Formula  Case  Theory  Remark  Ga 2p BE shift vs. mean Ga BE of the defect-free film [eV]
InGaZnO₄ in the amorphous state  Ga atom (with a share of the trapped electrons; neighbours O at 1.89, 1.89 and 1.91 Å; nearest metal Zn at 2.40 Å; 2.42 Å from the defect) at an O vacancy holding one H (charge -1; as H on metal; the missing O was bonded to 2 Ga and 2 Zn; nearest metals Zn at 2.0 Å, Ga at 2.0 Å, Zn at 2.0 Å, Ga at 2.4 Å and Zn at 3.3 Å)  r²SCAN ΔSCF  not checked against measurements; a learned potential made the glass; metals trap two of the electrons, and in HSE06 such forms are almost never as stable as charge +1; without the cell's charged background, about 0.2 eV higher per unit of positive charge  -0.56